{"formula": "gaseous Mo(C2Me2)(CO)5", "case": "name: (2-butyne)pentacarbonylmolybdenum", "xc": "ωB97M-V//ωB97X-D3(BJ)", "Mo 4d share of the orbital emptied by vertical ionization [%]": 61, "C 2p share of the orbital emptied by vertical ionization [%]": 19, "O 2p share of the orbital emptied by vertical ionization [%]": 17, "root-mean-square radius of the orbital emptied by vertical ionization [Å]": 1.9}